Calculated properties

At the PBEsol on rescaled r2SCAN geometries level, a free-standing 1.07 nm thick (0001) film of Ru [P6₃/mmc] (5 atomic layers, with 7.9 F atoms/nm² adsorbed in an ordered layer on the top face, 300 K, current along [11-20]) (remark: not checked against measurements) shows a Sharvin conductance per unit width of 19.5 G₀/nm, a ballistic conductance normalised to cross-sectional area of 1.43 ×10¹⁵ S/m², a ballistic G/A as a fraction of the bulk value of 0.969, a conductivity normalised by its bulk value at the same constant τ of 0.716 and a ballistic conductance ratio G/G_clean (same crystallographic direction) of 0.788.
At the RPBE on rescaled r2SCAN geometries level, a free-standing 3 nm thick (100) film of Mo [Im3̄m] (19 atomic layers, 300 K, current along [011]) (remark: not checked against measurements) shows a Sharvin conductance per unit width of 29.4 G₀/nm, a ballistic conductance normalised to cross-sectional area of 0.755 ×10¹⁵ S/m², a ballistic G/A as a fraction of the bulk value of 0.646 and a conductivity normalised by its bulk value at the same constant τ of 0.403.
According to RPBE on rescaled r2SCAN geometries, a free-standing 1.84 nm thick (111) film of CoSi₂ [Fm3̄m] (18 atomic layers, both faces Si-terminated and cut 0.77 Å above the next Co layer, with 8.2 F atoms/nm² adsorbed in an ordered layer on the top face, 300 K, current along [1-21]) (remark: not checked against measurements; partly reconstructed from the ideal cut) has a Sharvin conductance per unit width of 16.5 G₀/nm, a ballistic conductance normalised to cross-sectional area of 0.686 ×10¹⁵ S/m², a ballistic G/A as a fraction of the bulk value of 0.860, a conductivity normalised by its bulk value at the same constant τ of 0.716 and a ballistic conductance ratio G/G_clean (same crystallographic direction) of 0.863.
At the PBEsol on rescaled r2SCAN geometries level, a free-standing 0.49 nm thick (110) film of ZrN [Fm-3m] (3 atomic layers, 300 K, current along [1-10]) (remark: not checked against measurements) shows a width-normalised ballistic conductance for a chemical potential shift of -0.2 eV of 5.15 G₀/nm, a width-normalised ballistic conductance for a chemical potential shift of -0.1 eV of 5.03 G₀/nm, a width-normalised ballistic conductance for a chemical potential shift of +0.1 eV of 5.55 G₀/nm and a width-normalised ballistic conductance for a chemical potential shift of +0.2 eV of 6.02 G₀/nm.